Calculated properties

MgZnSeS (Pna21) | HSE06 | calculated band gap 3.48 eV
hexagonal close-packed Rh, under 4 GPa pressure | r²SCAN+rVV10 | calculated band gap 0.00 eV; vs observed: Rh (Fm-3m) at ambient pressure: band gap 0 eV (a metal, no gap)
Sc6Zn2CO (Fm-3m) | MS0 | calculated band gap 0.00 eV
SbSeCl (P2_1/m) | DD-r²SCANH | calculated band gap 1.59 eV
OCl2 (I4_1/amd) | GW (G₀W₀@r²SCAN) | calculated band gap 3.82 eV
Pb3Zn2Se5 (R3m) | HISS+SOC | calculated band gap 1.20 eV
Ti2SiGe (Cmmm) | PBEsol+DMFT | calculated band gap 0.00 eV
OsRuSe4 (P21/c) | PBEsol | calculated band gap 0.00 eV
TiSiC2 (P-4m2), +0.8% uniaxial strain along [100] | PBEsol+DMFT | calculated band gap 0.56 eV
Hf8Ga2SiGe (P422) | HSE06 | calculated band gap 0.00 eV
CaCdGe (P4/nmm) | r2SCAN | calculated band gap 0.00 eV
InGa3N3As (Cm) | HISS (remark: doubtful) | calculated band gap 0.33 eV
CaZrHf2O7 (C2), biaxial ε_∥ = -1%, (001) plane | HSE06 | calculated band gap 6.22 eV
BaY (Pmmn) | HSE12s | calculated band gap 0.00 eV
InPd2Ga (Cmcm) | HSE06 | calculated band gap 0.00 eV
Mg4HgS2Se3 (R3m) | r2SCAN | calculated band gap 1.26 eV